1. MoW4 (space group C2/m): PBEsol volume 16 Å³ per atom
2. ZnHgMg2Se4 (space group Pmm2): r2SCAN volume 26 Å³ per atom
3. TiZrHfSe6 (space group P312), P = 1 GPa: HSE06+D3(BJ) calculated minimum direct energy gap 1.113 eV
4. NbAsP (space group C2/m), sheared by +1.2% between the [001] and [010] axes: SevenNet-0 (machine-learned potential) energy difference ΔE with respect to the unstrained lattice 0.325 meV/atom, tangential stress 0.501 GPa
5. Au2ScSb (space group I4/mmm): WC density of states N(E) averaged over approximately EF ± 0.2 eV 0.406 states/eV per atom, average electron speed at the Fermi level 7.242 10⁵ m/s
6. LiCuGa2Se3S (space group P1): HSEsol directionally averaged hole effective mass (harmonic mean) 0.456 m0, VRH shear modulus G 26.97 GPa, E_Hill 70.16 GPa, maximum phonon frequency at Γ (simulation cell) 407.6 cm⁻¹, energy of mixing ΔE_mix (reference states: LiCuGa2Se4 and LiCuGa2S4, both in space group I-4) 3.179 meV/atom, Poisson's ratio (Voigt–Reuss–Hill average) 0.300
7. Ta2NbB6 (space group P6/mmm): SevenNet-0 (machine-learned potential) VRH shear modulus G 94.32 GPa, E_Hill 256.0 GPa, C11 479.9 GPa, C12 261.9 GPa, C13 198.9 GPa, C33 426.9 GPa
8. Ra2AuInO4 (space group P4/mmm): r2SCAN (remark: without LO-TO splitting) top zone-centre optical mode 636 cm⁻¹